At the AM05 level, hexagonal Ca-Mg compound CaMg₂ (P6₃/mmc) shows an a-axis lattice constant of 6.211 Å and a lattice constant c of 9.978 Å. In the lab, it shows a = 6.23, c = 10.12 Å (C14).